Calculated properties

| Compound | Case | Theory | Remark | Result |
|---|---|---|---|---|
| substrate-free HfO2 film with a thickness of 6 cation layers, cut parallel to the (100) plane of the polar Pca21 crystal | polar axis c, 1×2 cell, bare, 1 Al for Hf and 1 F for O per 51 Å² cell, dopants in the outermost cation layer | r²SCAN+rVV10 | this method missed its lab check; the doped film is only metastable with the dopants in the middle; includes a rearrangement of a face with the dopants in the middle | solute segregation energy E_segr from the film's mid-thickness (negative for favourable segregation) -1.513 eV per Al |
| α-cristobalite SiO2(101) surface with 4.9 single silanol groups per nm² | band of the O-C stretch of CH3 bonded to O (2 modes per cell) at the reacting site after the step O-H* + Si(nPr)(OMe)3 → O-Si(nPr)(OMe)2* + MeOH, 1.6 nm² supercell | r²SCAN+rVV10 | not checked against measurements; the product may have lower forms | out-of-plane IR intensity per cell 200 km/mol |